DFT results

crystal & space group & method & G-modulus [GPa] & Young's modulus E [GPa] \\
\hline
BiO$_{4}$Te & Cc, no. 9 & DFT-PBEsol & 43 & 112 \\
NbW$_{3}$ & Fm$\bar{3}$m, no. 225 & DFT-r2SCAN & 127 & 331 \\
FeO$_{7}$Sr$_{3}$Ti & Aea2, no. 41 & r2SCAN+U & 85 & 213 \\
CsPO3 & P21/c & r2SCAN+rVV10 & 12 & 31 \\
Ba3SiBr2 & Immm & r2SCAN+rVV10 & 13 & 33 \\
Ba4HfAs4 & P42/nmc & r2SCAN+rVV10 & 17 & 45 \\
Sc$_{2}$SnTe$_{4}$ & Pnma, no. 62 & r2SCAN+rVV10 & 23 & 58 \\
Pd3Zn4 & Immm & DFT-r2SCAN & 48 & 131 \\